{"compound": "[Ru(C2H3N3)2(OH)(H2O)3]2+ in water", "system": "octahedral, doublet, ligand bound by 2 ring N, protonated at ring N ×2; ligand, in any protonation state: 1,2,4-triazole", "method": "B3LYP-D4/C-PCM with no outer waters", "O–H bond length for the most positively charged H [angstrom]": 0.973, "ZPE [kJ/mol]": 565.5, "ruthenium coordination number (CN)": 6}
{"compound": "amorphous In-Zn oxide (In:Zn = 1:5)", "system": "78 O atoms, defect-free, quenched sample 5", "method": "r2SCAN meta-GGA", "remark": "such values missed their lab check; a learned potential made the glass", "mean absolute ¹⁷O NQCC (C_Q) over all O nuclei [MHz]": 2.36, "magnitude of the ¹⁷O quadrupole coupling constant C_Q averaged over the 6 atoms with 3 metal nearest neighbors [MHz]": 3.50, "magnitude of the ¹⁷O quadrupole coupling constant C_Q averaged over the 65 atoms with 4 metal nearest neighbors [MHz]": 2.34, "magnitude of the ¹⁷O quadrupole coupling constant C_Q averaged over the 7 atoms with 5 metal nearest neighbors [MHz]": 1.62}
{"compound": "reaction Rh(EtCp)(chd)* + O* → Rh(chd)* + cyclo[C(CH2CH3)(O)CHCHCHCH]* on Rh(211)", "system": "chd: 1,3-cyclohexadiene", "method": "harmonic transition-state theory on rev-vdW-DF2", "remark": "this method missed its lab check on barriers; an adsorbate's ring lies on the surface, and has nearly left its metal; a much lower path may exist; only an estimate, as no saddle converged", "200 °C forward rate constant per site at unit coverages, log10(k/s⁻¹)": -14.4, "300 °C forward rate constant per site at unit coverages, log10(k/s⁻¹)": -9.5, "400 °C forward rate constant per site at unit coverages, log10(k/s⁻¹)": -6.0}
{"compound": "thermal ALD of Ni on Ni(111) from Ni(CH2CHCH2)Cp, then O2, then H2", "system": "doses: 10 Pa for 2 s then 100 Pa for 10 s then 100 Pa for 10 s, with 5 s purges", "method": "a mean-field microkinetic model on RPBE//rev-vdW-DF2 (worse than guessing on published processes)", "remark": "this model missed its lab check; the model has no sink for the precursor's carbon, so any that stays limits growth; no growth of Ni; that may be false, as this functional puts deposition too far uphill", "net growth per cycle (GPC) of Ni at 100 °C [atoms/nm²]": 0.00, "net growth per cycle (GPC) of Ni at 200 °C [atoms/nm²]": 0.00, "net growth per cycle (GPC) of Ni at 300 °C [atoms/nm²]": 0.00, "net growth per cycle (GPC) of Ni at 400 °C [atoms/nm²]": 0.00}
{"compound": "clean Si(001)-2×1", "system": "band of the Si-C stretch of CH3 bonded to Si (one mode per cell) at the reacting site after the step SiH3CH3(g) → SiH2CH3* + H* (at the two atoms of one dimer (bare Si and bare Ge)), 2.4 nm² cell", "method": "DFT (PBEsol)", "remark": "the product may have lower forms", "average length of the bonds undergoing the stretching vibration [angstrom]": 1.872}
{"compound": "AlN (P63mc) with Pb on 2.78% of the Al sites (1.3×10²¹ cm⁻³)", "system": "periodic array of neutral dopants, at the undoped r2SCAN lattice, no spin-orbit coupling", "method": "TASK on r2SCAN geometries", "remark": "not checked against measurements", "calculated ε̄_s(maj) − EV of the in-gap Pb s level, majority spin [eV]": 2.82, "calculated onset of the majority-spin Pb s-derived gap state above the VBM [eV]": 2.66, "calculated top of the majority-spin Pb s level in the gap above the valence band edge [eV]": 2.91, "filling of the majority-spin Pb s level in the gap [%]": 100, "share on Pb of the majority-spin Pb s level in the gap [%]": 35}
{"compound": "clean AlN(000-1)-(2×2) with Al adatoms", "system": "neutral As atom on N's site, 1.00 nm² cell", "method": "r2SCAN+rVV10", "mean length of the As atom's bonds to the host (in the top atomic layer (a site that bears an adatom)) [Å]": 2.46, "mean host–As bond length for substitutional As at a threefold site in the top atomic layer [angstrom]": 2.36, "average As–host bond length for As in the third atomic layer [angstrom]": 2.32, "average arsenic–host bond distance in the fifth atomic layer [angstrom]": 2.24}
{"compound": "amorphous indium gallium oxide with an atomic In:Ga ratio of 2:1", "system": "Ga atom (bonded to 4 O at 1.81 to 1.89 Å), defect-free, quenched sample 8", "method": "HSE06 on r2SCAN geometries", "remark": "such values missed their lab check; a learned potential made the glass", "⁷¹Ga QCC (C_Q) [MHz]": 22.1}
{"compound": "cubic In2O3", "system": "oxygen self-interstitial, charge -2, C3 symmetry, local vibrational mode: the 2nd highest of 3, mostly of atoms other than the defect's O", "method": "HSE06 at r2SCAN's lattice", "remark": "its lab check passed, but had no case like this", "harmonic vibrational frequency (80-site supercell, single k-point) [cm⁻¹]": 691}
{"compound": "AlN", "system": "defect pair of a magnesium-on-aluminum substitution and hydrogen at an interstitial site, net spin 0 μB at charge 0 and 1 μB at charge -1, in a metastable form at charge -1", "method": "DD-r2SCAN", "remark": "one charge is never the lowest (negative U); one vibration describes it poorly; such values missed their lab check", "Huang–Rhys factor on the q = 0 potential energy surface, starting from the q = -1 structure": 20, "ħω_eff, charge state q = 0, along the 0/-1 configuration coordinate [meV]": 203, "ħω_eff, charge state q = -1, along the 0/-1 configuration coordinate [meV]": 76, "PL band width W(0 K) for hole capture by the -1 state [eV]": 0.93}
{"compound": "N2H4(ads) → NH2NH(ads) + H(ads) on Ir(211) at a F precoverage of 12.8 nm⁻²", "system": "1.09 nm² cell", "method": "RPBE//rev-vdW-DF2", "reverse activation barrier from the separately adsorbed products [eV]": 1.00, "transition-state energy relative to that on the clean surface, both referenced to the gas phase [eV]": -0.19}
{"compound": "decomposition of Si3H8* to SiH3SiH2SiH2* + H* over silicon-terminated NbSi2(10-12) with preadsorbed chlorine (9.1 atoms/nm²)", "system": "1.53 nm² cell", "method": "harmonic transition-state theory on RPBE//rev-vdW-DF2", "remark": "the surface itself rearranges; an adsorbed state may be short-lived; it may split as it lands; the layer has a lower arrangement that the search missed; the layer rearranges into a higher form than its reference, and a lower one may exist; the search may have missed a lower arrangement of the layer; may include a further rebuilding of the surface; the barrier may be far too high, as the top wasn't joined to the reactant; getting through the layer probably has a higher barrier; no saddle, as the path falls straight to the products; further bonds break past the saddle; the reactant is unbound in this method, so this means little", "log10 of the forward rate coefficient in s⁻¹ at 200 °C": -5.9, "log10 of the forward rate coefficient in s⁻¹ at 300 °C": -3.2, "log10 of the forward rate coefficient in s⁻¹ at 400 °C": -1.3}
{"compound": "Al(CH3)Cl adsorbed on Al/Cu-terminated θ-CuAl2(101)", "method": "optB88-vdW//rev-vdW-DF2", "remark": "the same calculation in rev-vdW-DF2 missed its lab check", "formation energy referenced to solid Al and gas-phase CH4, HCl and H2 [eV]": -1.53}
{"compound": "amorphous indium zinc oxide with an atomic In:Zn ratio of 1:2", "system": "O atom (bonded to 1 In and 3 Zn; 3.32 Å from the defect) at interstitial H (charge -1; as a hydroxyl; nearest metals Zn at 2.2 Å, Zn at 2.5 Å, Zn at 2.6 Å, In at 2.8 Å and In at 2.9 Å)", "method": "r2SCAN meta-GGA", "remark": "such values missed their lab check; a learned potential made the glass; it may ionize in a larger cell; metals trap two of the electrons, and in HSE06 such forms are almost never as stable as charge +1; the sign means little, as η is near 1", "C_Q(¹⁷O) [MHz]": -1.97, "electric field gradient asymmetry parameter": 0.94}
{"compound": "amorphous InGaZnO_x (In/Ga/Zn molar ratio 3/2/1)", "system": "O atom (bonded to 1 In, 1 Ga and 2 Zn at 1.91 to 2.22 Å), defect-free, quenched sample 4", "method": "r2SCAN meta-GGA", "remark": "such values missed their lab check; a learned potential made the glass", "C_Q(¹⁷O) [MHz]": 3.81, "electric field gradient asymmetry parameter": 0.55}
{"compound": "aqueous acid attack by H3O⁺ on cluster-modeled GaSb (Ga(OH)2(H2O)-SbH2) with hydrolytic Ga-Sb bond rupture", "system": "3 further explicit waters, etchant at 1 mol/L, hydrolysis", "method": "ωB97M-V/SMD//B3LYP-D4", "remark": "this method missed its lab check; includes the metal's uptake of water; the metal may hold too few waters", "G(intermediate) − G(separated reactants) at 25 °C (bond intact, no new metal-bound group other than water) [kJ/mol]": 25.7, "Gibbs free energy change from the separated reactants to the product complex at 25 °C [kJ/mol]": 6.9}
{"compound": "a-HfSiO4", "system": "reaction Si-O + NH3 → Si-NH2 + H-O of one molecule with one Si-O bond, at one 1.59 Å bond picked for a low product, with the attacked Si bonded to 4 O, and the leaving O to 1 Si and 1 Hf at an angle of 103° to the bond", "method": "transition-state theory on r2SCAN+rVV10", "remark": "not checked against measurements; a learned potential made the glass; the search is unsure in glasses with a metal; the highest of 2 saddles; no tunnelling or back reaction", "log₁₀ k (k in s⁻¹, from the reactant complex, 400 °C)": 6.4, "log10 of the rate in s⁻¹, normalized per bond, at the equilibrium gas loading for 1 bar and 400 °C": 0.4, "log₁₀ k (k in s⁻¹, from the reactant complex, 900 °C)": 9.4, "log10 of the rate in s⁻¹, normalized per bond, at the equilibrium gas loading for 1 bar and 900 °C": 2.6}
{"compound": "the reaction SiH3N(CH3)2* → SiH2N(CH3)2* + H* on Si-terminated Mo3Si(110) precovered with 3.7 N(CH3)2 per nm²", "system": "1.35 nm² cell", "method": "rev-vdW-DF2", "remark": "this method missed its lab check on clean surfaces' barriers; the layer rearranges into a higher form than its reference, and a lower one may exist; the search may have missed a lower arrangement of the layer", "Ea from the adsorbed reactant [eV]": 0.19, "transition-state energy relative to that on the clean surface, both referenced to the gas phase [eV]": 1.02}
{"compound": "ZrO2:(Sr,Ta) in the polar Pca2₁ phase, on 6.25% and 12.5% of cation sites respectively", "system": "stress-free, one quasi-random Zr26Ta4Sr2O64 cell, single domain, axis 1 the long one and 3 along the polarization as counted from fluorite", "method": "DFT-LDA", "remark": "not checked against measurements", "elastic constant C11 [GPa]": 359, "elastic constant C22 [GPa]": 374, "elastic constant C33 [GPa]": 380, "elastic constant C23 [GPa]": 137, "elastic constant C13 [GPa]": 128, "elastic constant C12 [GPa]": 153}
{"compound": "reaction SiH3N(CH3)2* → N(CH3)2* + SiH3* on Si-terminated C54-TiSi2(111) precovered with 3.9 (Cp) per nm²", "system": "1.82 nm² cell", "method": "RPBE//rev-vdW-DF2", "remark": "the layer has a lower arrangement that the search missed; the surface itself rearranges; the layer rearranges into a higher form than its reference, and a lower one may exist; getting through the layer probably has a higher barrier; it binds differently on the clean surface; the clean surface's cell may differ in width; the clean surface's value is doubtful", "transition-state energy relative to that on the clean surface, both referenced to the gas phase [eV]": 1.81}
{"compound": "the reaction AlI3* → AlI2* + I* on Al-terminated Al3Ta(110) precovered with 8.6 Cl per nm²", "system": "1.4 nm² cell", "method": "rev-vdW-DF2", "remark": "this method missed its lab check on clean surfaces' barriers; the surface itself rearranges; the layer rearranges into a lower form than its reference; the layer has a lower arrangement that the search missed; counts from the reactant's rearranged layer; may include a further rebuilding of the surface", "Ea from the adsorbed reactant [eV]": 1.29}
{"compound": "clean (111) surface of platinum", "system": "C atom (bonded to 3 H and Si; one of 3 alike) of intact adsorbed SiMe3(NMe2), coverage 0.94 per nm²", "method": "r2SCAN ΔSCF on r2SCAN+rVV10 geometries", "remark": "its lab check passed, but had no case like this", "C 1s core-level binding energy (CLBE, Fermi-level reference, aligned to one measured peak) [eV]": 283.60}
{"compound": "gas-phase abstraction Cu(P(CH3)3)(acac) + NH2 → Cu(P(CH2)(CH3)2)(acac) + NH3", "system": "acac: acetylacetonate", "method": "ωB97M-V//ωB97X-D3(BJ)", "remark": "this method missed its lab check on activation energies", "enthalpic barrier at 298 K from infinitely separated reactants along the doublet reaction path [kJ/mol]": -19.2}
{"compound": "LiF(100) slab", "system": "ligand transfer F* + SiBr4 → Br* + SiFBr3, which hands Br to a top Li atom (originally bonded to 5 F), 1.18 nm² cell", "method": "r2SCAN+rVV10", "remark": "the saddle may be that of another motion", "zero-point energy contribution to the activation energy from the adsorbed state [eV]": 0.02, "ZPE(TS) − ZPE(separated reactants) [eV]": 0.03}